First-principles data

We ran PBEsol on a (010)-oriented Ru$_{3}$GaAl$_{2}$ surface (Cmmm, #65) (d$_{slab}$ = 12.6 Å) and found that its E$_{surf}$ is 2.6 J/m².